Calculated properties

The (100) surface of alpha-cristobalite-like CO2 in P41212 (6.1 Å film) was studied in PBE, where its valence band maximum below the vacuum level equals 9.41 eV.

Within PBE, Sb substituting for Sn in SnSiGe2 in P3m1 (1 in 9) (remark: doubtful: it includes the strain energy of another functional's geometry) is found to have a substitution energy E_sub of 0.35 eV.

The (100) facet of O'3-sodium nickel oxide (10.0 Å film) was studied in PBEsol, where its WF equals 5.18 eV.

The (110) facet of Ag₃Br₂I in I4/mmm, #139 (5.8 Å film) was studied in PBE+D3, where its conduction band minimum below the vacuum level equals 3.77 eV.